Calculated properties

We ran LAK on trigonal AuInO$_2$ (space group P3m1) and found that its near-Fermi-level density of states (DOS, window half-width ≈ 0.2 eV) is 0.372 states/eV per atom and its average Fermi velocity is 2.642 10⁵ m/s.